Calculated properties

ordered CGe0.5Si2.5 (Cm) by PBE → shortest nearest-neighbor distance 1.743 angstrom
TiMoSi4 (P2/c) by PBEsol → shortest nearest-neighbor distance 2.490 angstrom